DFT results

Formula & Space group & System & Functional & Result \\
\hline
GdYGaAlO6 & P-1 & - & DFT-HSE06 & calculated E_g^dir 6.85 eV; ρ 6.83 g/cm³; energy relative to competing phases 31 meV atom⁻¹ \\
thiogallate-type Al2CdS4 & - & Be atom occupying an Al lattice site (Be_Al) & r2SCAN+rVV10, against HSE06's band edges & donor level below the CBM 2.92 eV; dopant acceptor ionization energy E_A − E_V 1.10 eV; min(E_T − E_V, E_C − E_T) for the deepest defect level 1.10 eV \\
TaNi2Pd & P21/m & - & DFT-r2SCAN & modulus of rigidity (G) 88 GPa; tensile modulus 234 GPa \\
PtMg2Ca & Pnma, orthorhombic & - & DFT-r2SCAN & compression modulus 60 GPa \\